{"formula": "CrRb3Se4", "sg": "Pnma, No. 62", "case": "(010) face", "xc": "r2SCAN+rVV10", "surface energy γ [J m-2]": 0.29}